Computed values

Cu2MnSnSSe3 (Cm, #8) by SevenNet-0 (machine-learned potential) (remark: without LO-TO splitting) -> highest phonon wavenumber at q = 0 (without LO–TO splitting) 251 cm-1
BaBe2Sb2 (I4/mmm) by mBEEF -> formation energy from the elements -0.38 eV atom⁻¹
ZrAgCu4 (F-43m, #216) by r2SCAN meta-GGA -> V/N 13.9 Å³ per atom
ScInSb2Se6 (Pm, #6) by rVV10 -> B_0 36 GPa